First-principles data

Compound	Space group	Case	Theory	Remark	Result
ordered Hf0.5Zr0.5O2	Pc	defect pair of yttrium replacing zirconium and carbon replacing oxygen, polar orthorhombic phase, Hf and Zr in alternate (001) planes, charge 0, spin 1/2, on the O site with 2 Hf and 1 Zr at a mean 2.11 Å, about C1 symmetry, nucleus: Zr with 7 O at 2.00 to 2.27 Å and 1 C at 2.73 Å, 2.73 Å from the atom with the most spin	PBEsol on HSE06 geometries	this charge is never the stable one	CQ(⁹¹Zr) 28.5 MHz; net unpaired spin inside the atomic Voronoi polyhedron 0.016 electrons
baddeleyite (O2Zr)	-	defect pair of an oxygen self-interstitial and titanium replacing zirconium, charge -1, spin 1/2, about C1 symmetry, nucleus: Zr with 7 O at 2.06 to 2.28 Å, 3.2 Å from the atom with the most spin	DD-PBE0 on HSE06 geometries	this charge is never the stable one; the sign means little, as η is near 1	CQ(⁹¹Zr) -19.9 MHz
O4SiZr	I41/amd	defect pair of nitrogen replacing oxygen and lanthanum replacing zirconium, charge +1, spin 1/2, about C1 symmetry, nucleus: Zr with 8 O at 2.08 to 2.33 Å, 4.25 Å from the atom with the most spin	DD-PBE0 on HSE06 geometries	a lower, rearranged state exists	CQ(⁹¹Zr) -31.0 MHz; net unpaired spin inside the atomic Voronoi polyhedron 0.005 electrons